Calculated properties

[CHGNet 0.3.0 (machine-learned potential)] BaMgSeSO8 [R3], at 5 GPa: volume = 13 A^3/atom
[GGA-PBEsol] V₂PtNi₃ [P4/mmm] (remark: without LO-TO splitting): highest Γ-point phonon frequency = 288 cm^-1
[HSE] BaAuP [P6̄m2]: density of states within about 0.2 eV of the Fermi energy = 0.040 states/eV per atom
[HSE] TiSn3O8 [Immm], +2% biaxial strain in the (001) plane: volume = 12 A^3/atom
[GGA-PBEsol] Ni₂AlB₂ [Cmmm]: density of states within about 0.2 eV of the Fermi energy = 0.242 states/eV per atom, shear modulus (VRH average) = 91.46 GPa, Hill-averaged Young's modulus = 239.6 GPa, Poisson's ratio (Hill) = 0.309, polycrystalline longitudinal elastic wave velocity vl = 7.394 km/s, shear sound speed (polycrystalline) = 3.883 km/s
[MACE-MPA-0+D3(BJ) (machine-learned potential)] Ga₆As₅Sb [P3m1]: second-order elastic constant C44 = 29.14 GPa, Poisson's ratio (Hill) = 0.292, HV (empirical estimate) = 4.931 GPa, polycrystalline longitudinal elastic wave velocity vl = 4.567 km/s, shear sound speed (polycrystalline) = 2.475 km/s, θD from elastic constants = 286.1 K
[GGA-PBEsol] half-Heusler YNiBi [F-43m], +2% biaxial strain in the (001) plane: softest optical mode frequency at q = 0 (negative if unstable) = 137.3 cm^-1
[revTPSS] Zr4Se3S [C2] (remark: doubtful: it includes the strain energy of another functional's geometry): formation energy from the elements = -1.5 eV per atom
[SevenNet-0 (machine-learned potential)] Pt₆Se [R3̄m]: formation energy from the elements = 0.1 eV per atom
[PET-OMAD-S (machine-learned potential)] CdHg₄Se₅ [I4̄]: softest optical mode frequency at q = 0 (negative if unstable) = 20.58 cm^-1
[PET-OMAD-S+D3(BJ) (machine-learned potential)] CaGaAlSe₂TeS [P1]: formation energy from the elements = -1.0 eV per atom
[SCAN+rVV10] V₃NbCo₂ [P4/mmm]: net spin moment = 0.5 μ_B/atom
[HSE] Mn₂Ir₂Co₂GaSi [P4̄m2], +1.5% biaxial strain in the (001) plane, other dimensions held: density of states within about 0.2 eV of the Fermi energy = 0.335 states/eV per atom, spin polarisation of the electronic states near the Fermi level = -14.09 %, maximum site-projected spin moment = 3.951 μB, strain energy Es = 6.684 meV atom⁻¹, average in-plane normal stress (+ tensile, − compressive) = 5.251 GPa
[GGA-PBEsol] Ti₄Ru₂NiAl₉ [P4mm]: computed bandgap = 0.0 eV
[SG4] LaAg5Se4 [C2/m], +0.8% biaxial strain in the (100) plane: strain energy Es = 0.460 meV atom⁻¹, average in-plane normal stress (+ tensile, − compressive) = 0.418 GPa
[r²SCAN] MnFeGa [Pnma]: incompressibility = 125 GPa
[MACE-MPA-0 (machine-learned potential)] Ta₄Mo₃ [C2/m] (remark: without LO-TO splitting): highest Γ-point phonon frequency = 229 cm^-1
[GGA-PBEsol] Pd₂Cu₅ [C2/c]: density of states within about 0.4 eV of the Fermi energy = 0.338 states/eV per atom
[vdW-DF2] MgVO₃ [Cmcm] (remark: doubtful: it includes the strain energy of another functional's geometry): formation energy from the elements = -2.9 eV per atom
[PET-MAD-S 1.6+D3(BJ) (machine-learned potential)] W₄S₄Te₃Se [Cm], -2.4% uniaxial strain along [010]: strain energy Es = 6.807 meV atom⁻¹, applied uniaxial stress (σ > 0 for tension) = -4.444 GPa
[MACE-MPA-0 (machine-learned potential)] LiZrNiIn [P4/nmm]: incompressibility = 74 GPa
[WC] TiVN₂ [C2/m], +0.75% uniaxial strain along [001]: volume = 9 A^3/atom
[LDA] Fe₂Cu₃Ge [P6₃/mmc] (remark: doubtful: it includes the strain energy of another functional's geometry): formation energy from the elements = 0.2 eV per atom
[r²SCAN] BaCa₃S₄ [P4/mmm]: formation energy from the elements = -2.4 eV per atom